First-principles data

| Formula | System | Theory | Remark | Result |
|---|---|---|---|---|
| bare Ta(110) | ordered monolayer of the phosphonic acid C6H7O3P (R-PO(OH)2 → RPO3H* + ½ H2, R = phenyl), 3.72 molecules per nm², 2 per cell | r2SCAN+rVV10 on rev-vdW-DF2 geometries | this kind of calculation missed its lab check; such changes were mostly too negative; a ring has leant over, and binds through its carbons | work function difference (coated minus uncoated) -1.14 eV |
| bare RuO2(110) | ordered monolayer of the carboxylic acid C9H18O2 (R-COOH → RCOO* + H*, R = octyl, H* on a surface anion), 3.4 molecules per nm², 2 per cell | r2SCAN+rVV10 on rev-vdW-DF2 geometries | this kind of calculation missed its lab check; r2SCAN+rVV10's magnetism here may be an artefact; such changes were mostly too negative; without spin, though the layer may be magnetic | work function difference (coated minus uncoated) -0.75 eV |
| bare wurtzite ZnO(10-10) | ordered monolayer of the carboxylic acid C12H24O2 (R-COOH → RCOO* + H*, R = undecyl, H* on a surface anion), 3.98 molecules per nm², 2 per cell | optB88-vdW on rev-vdW-DF2 geometries | this kind of calculation missed its lab check; such changes were mostly too negative | WF shift vs. uncoated substrate (flat-band vacuum-level step) -0.67 eV |
| H-terminated Si(111) (one H per surface Si atom) | ordered monolayer of the alkene C9H10 (Si-H* + R-CH=CH2 → Si-CH2CH2R*, R = benzyl), packing density 3.91 molecules/nm², 2 per supercell | r2SCAN+rVV10 on rev-vdW-DF2 geometries | this kind of calculation missed its lab check; such changes were mostly too negative | WF shift vs. uncoated substrate (flat-band vacuum-level step) -0.64 eV |
| bare Rh(111) surface | ordered monolayer of the alkyne C20H38 (R-C≡CH → RCC* + ½ H2, R = octadecyl), packing density 4.6 molecules/nm², 2 per supercell | r2SCAN+rVV10 on rev-vdW-DF2 geometries | this kind of calculation missed its lab check; such changes were mostly too negative | work function difference (coated minus uncoated) -1.39 eV |
| bare Co(0001) surface | ordered monolayer of the alkyne C20H38 (R-C≡CH → RCC* + ½ H2, R = octadecyl), packing density 3.81 molecules/nm², 1 per supercell | r2SCAN+rVV10 on rev-vdW-DF2 geometries | this kind of calculation missed its lab check; such changes were mostly too negative | work function difference (coated minus uncoated) -1.30 eV |
| bare (001) facet of the β polymorph of Mo2N | ordered monolayer of the carboxylic acid C5H10O2 (R-COOH → RCOO* + ½ H2, R = butyl), packing density 3.69 molecules/nm², 2 per supercell | BEEF-vdW on rev-vdW-DF2 geometries | this kind of calculation missed its lab check; r2SCAN+rVV10's magnetism here may be an artefact; such changes were mostly too negative | work function difference (coated minus uncoated) -0.85 eV |
| bare AlN(10-10) surface | ordered monolayer of the phosphonic acid C4H11O3P (R-PO(OH)2 → RPO3H* + H*, R = butyl, H* on a surface anion), packing density 3.24 molecules/nm², 1 per supercell | BEEF-vdW on rev-vdW-DF2 geometries | this kind of calculation missed its lab check; such changes were mostly too negative; protons moved, so the layer isn't quite the equation's product | WF shift vs. uncoated substrate (flat-band vacuum-level step) 0.88 eV |
| bare GaN(10-10) | ordered monolayer of the thiol C12H23F3S (R-SH → RS* + H*, R = 12,12,12-trifluorododecyl, H* on a surface anion), 3.04 molecules per nm², 1 per cell | rev-vdW-DF2 | this kind of calculation missed its lab check; such changes were mostly too negative | WF shift vs. uncoated substrate (flat-band vacuum-level step) 0.64 eV |
| bare RuAl(110) | ordered monolayer of the thiol C6HF5S (R-SH → RS* + ½ H2, R = pentafluorophenyl), 3.99 molecules per nm², 2 per cell | rev-vdW-DF2 | this kind of calculation missed its lab check; r2SCAN+rVV10's magnetism here may be an artefact; such changes were mostly too negative; a packing with broken molecules is lower, so the layer may not last | work function difference (coated minus uncoated) 0.33 eV |
| unpassivated (110) face of rutile-structured SnO2 | ordered monolayer of the carboxylic acid C7H5F9O2 (R-COOH → RCOO* + H*, R = 1H,1H,2H,2H-perfluorohexyl, H* on a surface anion), packing density 1.86 molecules/nm², 2 per supercell | rev-vdW-DF2 | this kind of calculation missed its lab check; sensitive to the slab's thickness; such changes were mostly too negative | WF shift vs. uncoated substrate (flat-band vacuum-level step) -1.53 eV |
| bare Ni(111) surface | ordered monolayer of the amine C18H39N (R-NH2 → RNH2*, R = octadecyl), packing density 3.85 molecules/nm², 1 per supercell | BEEF-vdW on rev-vdW-DF2 geometries | this kind of calculation missed its lab check; such changes were mostly too negative | work function difference (coated minus uncoated) -2.71 eV |
| bare NiAl(110) surface | ordered monolayer of the carboxylic acid C7H5F9O2 (R-COOH → RCOO* + ½ H2, R = 1H,1H,2H,2H-perfluorohexyl), packing density 2.89 molecules/nm², 1 per supercell | rev-vdW-DF2 | this kind of calculation missed its lab check; such changes were mostly too negative | work function difference (coated minus uncoated) 0.09 eV |
| bare Ir(111) surface | ordered monolayer of the alkyne C20H38 (R-C≡CH → RCC* + ½ H2, R = octadecyl), packing density 3.93 molecules/nm², 1 per supercell | optB88-vdW on rev-vdW-DF2 geometries | this kind of calculation missed its lab check; such changes were mostly too negative; noisy by about 0.05 eV | work function difference (coated minus uncoated) -1.83 eV |
| bare Ti(0001) surface | ordered monolayer of the thiol C6H6S (R-SH → RS* + ½ H2, R = phenyl), packing density 3.85 molecules/nm², 2 per supercell | BEEF-vdW on rev-vdW-DF2 geometries | this kind of calculation missed its lab check; r2SCAN+rVV10's magnetism here may be an artefact; such changes were mostly too negative; a ring has leant over, and binds through its carbons; a packing with broken molecules is lower, so the layer may not last; without spin, though the layer may be magnetic | work function difference (coated minus uncoated) -1.28 eV |
| bare Pt(111) surface | ordered monolayer of the alcohol C12H26O (R-OH → RO* + ½ H2, R = dodecyl), packing density 3.75 molecules/nm², 1 per supercell | optB88-vdW on rev-vdW-DF2 geometries | this kind of calculation missed its lab check; such changes were mostly too negative; noisy by about 0.05 eV | work function difference (coated minus uncoated) -1.07 eV |